Calculated properties

| Formula | Space group | Case | Functional | Remark | Result |
|---|---|---|---|---|---|
| monoclinic HfO2 | P21/c | Sn on Hf's site next to interstitial O, charge -1, spin 1/2, about C1 symmetry, nucleus: Sn with 7 O at 2.03 to 2.29 Å, part of the defect, 3.62 Å from the atom with the most spin | DD-PBE0 on HSE06 geometries | this charge is never the stable one; the isotropic part lacks core polarization | isotropic ¹¹⁹Sn hyperfine coupling constant A_iso 0.93 MHz; axial component b of the tin-119 hyperfine tensor (A∥ = A_iso + 2b) -0.52 MHz |
| interstitial O near the a-HfO2/a-InGaZn4O7 interface | - | site in a-InGaZn4O7 at 4.0 Å from interface no. 2, bound to 1 O in the +2 state and to 4 Zn in the -2 state | TASK | one site in one model; shallow levels aren't counted | equilibrium trap charge state with E_F at E_v of a-InGaZn4O7 2 e; q(E_F = E_CBM), a-InGaZn4O7 -2 e |
| α-cristobalite SiO2(101) with 4.9 single silanols per nm² | - | etch step (*O)3SiF + HF(g) + NH3(g) → (*O)2SiF2 + *OH + NH3(g) (HF breaking the Si-O back bond, with NH3 as the proton's relay), 1.63 nm² cell | rev-vdW-DF2//r2SCAN+rVV10 | r2SCAN+rVV10 missed its lab check on barriers; a better way to the gas may need less | overall energy barrier, desorption included (largest energy rise from any state to any later state) 1.82 eV |
| Al2Ti | Cmmm | anti-site disordering, S = 0.74 on a scale from 0 (random) to 1 (ordered), ferromagnetic start, static atoms, directional average, majority and minority spin currents in parallel | r2SCAN + Kubo-Greenwood on PBEsol geometries | not checked against measurements; spin mixing could raise it; this functional tends to overestimate metals' moments; relaxed without spin | residual resistivity ρ_0 147 μΩ-cm |
| m-phase Hf0.5Zr0.5O2 (P21/c) containing strontium at 6.25% and niobium at 12.5% of all cations | - | no applied stress, one SQS realization with cell contents Hf13Zr13Nb4Sr2O64 | r2SCAN+rVV10 | not checked against measurements | VRH bulk modulus 167 GPa; modulus of rigidity (Hill average) 91 GPa |
| Si(100)-(2×1), with one H on each dimer atom | - | O atom (bonded to Mo, and to Si of the surface) of intact adsorbed MoOCl4, coverage 0.85 per nm² | r2SCAN ΔSCF on r2SCAN+rVV10 geometries | its lab check passed, but had no case like this; partly dissociated, with a bond stretched by over 18%; at best metastable, as a reacted form is lower; a bond of the surface opens | O 1s binding energy (referenced to the vacuum level of the adsorbate-free surface, calibrated to one measured line) 535.67 eV |
| aqueous cleavage of the Si-O bond of Si(OH)2F-OH by F⁻ with NH4⁺ | - | associative mechanism, 3 additional explicit waters, preformed etchant complex at 1 mol/L | DLPNO-CCSD(T)/CBS//B3LYP-D4 plus ωB97M-V/SMD solvation | this method missed its lab check; the change with temperature is unreliable | log10 of the reaction rate per bond in 1/s from the Eyring equation at 80 °C with the preassociated etchant complex at 1 M 4.0 |
| a bilayer of MoSSe (Se-Mo-S from the bottom) on MoSSe (S-Mo-Se from the bottom) sliding from AbA BcB to AbA CaC stacking | - | under a vertical pressure of 4 GPa, sites lettered from the bottom, anions in capitals | r2SCAN+rVV10 | not checked against measurements | shear domain-wall energy per unit length in the FK model 1.367 eV/nm; tensile domain wall energy (Frenkel-Kontorova model) 2.215 eV/nm; tensile domain wall thickness in the FK model 4.31 nm |
| wurtzite AlN | P63mc | Os_Al, charge -2, spin 3/2, about C3v symmetry, nucleus: N with 3 Al at 1.83 Å and 1 Os at 2.21 Å, 2.21 Å from the atom with the most spin, mean of 3 alike | HSE | - | isotropic part of the nitrogen-14 hyperfine tensor 4.63 MHz; ¹⁴N dipolar HFCC A_dip (A∥ = A_iso + 2A_dip) 0.57 MHz; ¹⁴N quadrupole coupling constant e²qQ/h 1.10 MHz; η 0.35; Voronoi spin population of the atom 0.110 electrons; spin-up minus spin-down s occupation in the atom's PAW sphere 0.005 electrons |
| magnesium- and silicon-codoped wurtzite Al0.67Sc0.33N, with 4.17% and 4.17% of cation sites occupied, respectively | - | 0 GPa, one Al28Sc16Si2Mg2N48 quasirandom supercell, spatially uniform +P to −P switching through P6_3/mmc | GGA-PBEsol | not checked against measurements | transition-state energy for polarization switching, relative to the initial polar state 55.1 meV per formula unit; total energy change on polarization reversal with the dopant configuration frozen 3.7 meV per formula unit; P_s along c (ΔP/2) 109.9 μC/cm2 |
| cuprite Cu2O | - | N_O–H_i complex, charge 0, Cs symmetry, local vibrational mode: the 4th highest of 5, in a phonon gap | r²SCAN | the structure may be metastable in r2SCAN | fractional contribution of the defect's nitrogen atom to the kinetic energy of the mode 0.44; mode kinetic energy fraction on the top contributor of 5 nearby O atoms 0.15; fractional contribution of a nearby oxygen atom to the kinetic energy of the mode (2nd highest of 5 such contributions) 0.15; modal KE fraction (nearby O, 3rd highest value of 5) 0.07; mode kinetic energy fraction on the 4th-largest contributor of 5 nearby O atoms 0.07; mode kinetic energy fraction on the 5th-largest contributor of 5 nearby O atoms 0.06 |
| amorphous In-Ga-Zn oxide (In:Ga:Zn = 1:1:2) | - | O atom (bonded to 1 In, 1 Ga and 2 Zn; 3.20 Å from the defect) at an O vacancy (charge 0; the missing O was bonded to 2 In and 2 Zn; nearest metals Zn at 1.6 Å, In at 1.9 Å, In at 2.4 Å, Zn at 2.6 Å and Ga at 3.3 Å) | HSE06 on r2SCAN geometries | such values missed their lab check; a learned potential made the glass | nuclear quadrupole coupling constant C_Q of ¹⁷O 4.08 MHz |